Calculated properties

## otherwise clean (110)-oriented AlAs surface, reaction C2H5* + H* → C2H6(g) (recombinative desorption) at two bonded surface atoms (Al-C2H5 and As-H), 1.36 nm² cell
r2SCAN+rVV10 results
net charge of the reacting As atom from Bader analysis of the transition state: -1.44 e
net charge of the reacting Al atom from Bader analysis of the transition state: 2.14 e
net charge of the reacting H atom from Bader analysis of the transition state: -0.15 e
net charge of the reacting C atom from Bader analysis of the transition state: -0.57 e